Mn2TiO5 (Cmcm) by r2SCAN+U => K_0 144 GPa
Sc3O4F (#9) by DFT-r2SCAN => K_0 149 GPa